Calculated properties

1. tetragonal SrZnCuGe₂ (I4̄m2): PET-OMAD-S (machine-learned potential) cell volume per atom 18.7 A^3/atom
2. LiYCl4 (C2/m), -1% uniaxial strain along [010]: r²SCAN+D3(BJ)-ATM E_strained − E_unstrained 0.405 meV atom⁻¹, uniaxial stress σ (positive in tension) -0.519 GPa
3. CsNa2As (Fm-3m): PBEsol+D3 lowest zone-center optical phonon frequency (negative if imaginary) 59.96 cm^-1
4. rhombohedral Au₃NbSeTe₃ (R3m): PBEsol (remark: doubtful) direction-averaged optical dielectric constant 10.75, static refractive index n(0) averaged over directions 3.279
5. tetragonal LuCu₂GaS₄ (I4̄): r2SCAN (remark: doubtful) hole effective mass (harmonic mean over directions) 1.805 mₑ
6. Ti5Rh3 (Im-3m): r2SCAN E_form -0.65 eV per atom
7. rhombohedral Ti₂AlC (R3̄m): r2SCAN calculated density 4.019 g/cc, average nearest-neighbor distance ⟨d_NN⟩ 2.302 Å, cell length a 3.056 Å, unit cell dimension c 20.65 Å, shortest distance between aluminum and a neighbouring atom 2.896 Å; vs observed: Ti2AlC (P63/mmc): density 4.11 g/cm³ (theoretical density from lattice parameters)
8. trigonal NaInRuH₆ (P312): MACE-MPA-0 (machine-learned potential) cell volume per atom 11.3 A^3/atom
9. fluorite-type CoSi₂, biaxial ε_∥ = -1%, (111) plane: PBEsol electrical resistivity at 300 K 8.9 μΩ cm; vs observed: unstrained CoSi2 (fluorite, Fm-3m): resistivity 15 μΩ cm (298 K, approximate)
10. rhombohedral Mg₂AsSbO₆ (R3̄): PBEsol cell volume per atom 11.8 A^3/atom
11. monoclinic Mn₂F₃I (Cm): r²SCAN+D3(BJ) (remark: not the ground state) maximum spin magnetic moment on a single atom 4.220 Bohr magnetons
12. hexagonal Nb₂Si (P6̄2m): r2SCAN cell length a 7.068 Å, unit cell dimension c 3.424 Å, calculated density 7.193 g/cc, average nearest-neighbor distance ⟨d_NN⟩ 2.623 Å
13. rhombohedral VMo₂CrO₆ (R3), 4 GPa: r2SCAN density of states within about 0.2 eV of the Fermi energy 0.432 states/eV per atom
14. tetragonal HfPd₃Zn₂ (P4/mmm): LDA density of states within about 0.2 eV of the Fermi energy 0.450 states/eV per atom
15. tetragonal TaVCu₆Zn₄ (I4/mmm): LDA density of states within about 0.4 eV of the Fermi energy 0.500 states/eV per atom
16. trigonal LaH₂I (P3̄m1), +3.6% shear, axes [112̄0] and [0001]: HSE06+D3 lowest zone-center optical phonon frequency (negative if imaginary) 33.08 cm^-1